We ran HSE06 + SOC on electrons in Ba2Ag2SbP (P-6m2) and found that its highest power factor over relaxation time (300 K) is 16 ×10¹⁰ W/(m K² s), its highest power factor over relaxation time (600 K) is 54 ×10¹⁰ W/(m K² s) and its highest power factor over relaxation time (900 K) is 92 ×10¹⁰ W/(m K² s).